Calculated properties

Compound  Space group  Theory  Square of the largest thickness-shear coupling factor k [%]  Highest transverse thin-film piezoelectric coefficient e_31,f [C m⁻²]  Largest piezoelectric energy harvesting (PEH) figure of merit [GPa]
MnCr2TiO6  R3  r²SCAN+U and HSE06  5.1  0.96  6.9